the bond-breaking step CH₃OH* → CH₃O* + hydrogen adatom on ruthenium (0001) with a preadsorbed CH₂CHCHCH₂ density of 2.0 nm⁻² (A = 1.02 nm²) was studied in optB88-vdW//rev-vdW-DF2 (remark: the same calculation in rev-vdW-DF2 missed its lab check on clean surfaces' barriers; it binds differently on the clean surface), where its energy of the transition state less that on the clean surface, both relative to the gas equals -0.04 eV. the H abstraction step Mo(N(CH₃)₂)4* → Mo(CH₃NCH₂)(N(CH₃)₂)3* + H* on molybdenum(321) at a NH precoverage of 10.8 nm⁻² (A = 1.67 nm²) was studied in rev-vdW-DF2 (remark: this method missed its lab check on clean surfaces' barriers; the clean surface was searched harder than the layer; it binds differently on the clean surface), where its energy of the transition state less that on the clean surface, both relative to the gas equals 4.00 eV.